Calculated properties

rev-vdW-DF2 gives the surface reaction CH$_{3}$CHCHC_ads → CH$_{3}$CCHC_ads + H_ads on CoSi$_{2}$(110), Co/Si termination a r(C···H) of the scissile bond in the transition structure of 1.80 Å, a rigid-slab imaginary frequency at the first-order saddle point, given as a positive number of 623 cm⁻¹, a net charge on the adsorbate at the saddle point (Bader partitioning) of -2.07 e and a ZPE correction to the forward barrier of -0.15 eV.